Calculated properties

When trigonal BiAlTeO$_{6}$ (P312) is calculated with HSE06, the theoretical band gap is 3.88 eV.